DFT results

formula  system  theory  remark  average H–Cl ICOHP of added H bonded to 1 Cl [eV]  ICOBI-derived mean bond order of H–Cl bonds formed by added H having 1 Cl in the first coordination shell
α-quartz SiO2(10-10) with 7.6 vicinal silanols per nm², after adsorbing 3.1 HCl per nm²  periodic surface cell, 1.31 nm² in area  r2SCAN+rVV10  from a provisional projection  -7.35  0.78